DFT results

When cubic GaPtV (space group F4̄3m) is calculated with GGA-PBEsol, the bulk elastic modulus is 175 GPa.
When cubic Rh₄NbSc (space group F4̄3m) is calculated with vdW-DF-cx, the formation energy is -0.39 eV/atom.
When Pb3Hg2SSe4 (space group R3m) (on the lattice of Cd3Hg2SSe4) is calculated with r²SCAN, the calculated direct band gap is 0.690 eV.
When orthorhombic CoZr₃ (space group Cmcm) (strained +0.75% in shear between [010] and [001]) is calculated with HSE06, the density of states within about 0.2 eV of the Fermi energy is 0.876 states/eV per atom, the strain energy per atom is 0.196 meV atom⁻¹ and the shear component of the stress tensor is 0.414 GPa.